- SrNiRhSn2 (space group P4/nmm): r2SCAN bulk modulus B0 89 GPa
- Au2SbAs (space group R-3m): r2SCAN ε2 at 0.5 eV excluding the intraband (Drude) term 180, ε2 at 0.75 eV excluding the intraband (Drude) term 100, ε2 at 1 eV excluding the intraband (Drude) term 44, ε2 at 1.25 eV excluding the intraband (Drude) term 25, ε2 at 1.5 eV excluding the intraband (Drude) term 22, ε2 at 2 eV excluding the intraband (Drude) term 16
- CsRbInCl3 (space group C2/m): HSE06 computed minimum direct band gap 2.55 eV, computed SOC-corrected band gap 2.04 eV
- orthorhombic C₆H₆CuN₅ (space group Pmmn, No. 59): r2SCAN+rVV10 ΔE_hull 281 meV atom⁻¹, atomisation energy per atom 4.81 eV atom⁻¹, mass per unit volume 1.70 g/cm3
- HfPdPtZn (space group I-4m2): r2SCAN ε2 at 0.5 eV excluding the intraband (Drude) term 60, ε2 at 0.75 eV excluding the intraband (Drude) term 43, ε2 at 1 eV excluding the intraband (Drude) term 35, ε2 at 1.25 eV excluding the intraband (Drude) term 32, ε2 at 1.5 eV excluding the intraband (Drude) term 30, ε2 at 2 eV excluding the intraband (Drude) term 21
- orthorhombic calcium zinc oxide Ca₂ZnO₃ (space group Cmc2₁, No. 36): HSE06 computed minimum direct band gap 4.19 eV, computed SOC-corrected band gap 4.07 eV
- tetragonal Sc₄Pd₁₅Bi intermetallic (space group P4/mmm, No. 123): r2SCAN Fermi-level DOS including spin-orbit effects 0.46 per eV per atom
- orthorhombic Tl₂SrSiO₄ (space group Pmn2₁, No. 31): r2SCAN+rVV10 E_form -2.3 eV atom⁻¹